DFT results

formula, system, theory, remark, energy change on adsorption of the intact molecule (negative if bound) [eV]
TiN(100) (clean surface), "MoO2Br2 adsorbed on a full inhibitor layer of acetic acid (bound by AcOH → C2H3O2* + ½ H2; 5.6 per nm²), less one molecule per cell,, cell footprint 1.78 nm²", rev-vdW-DF2//r2SCAN+rVV10, not checked against measurements, -2.16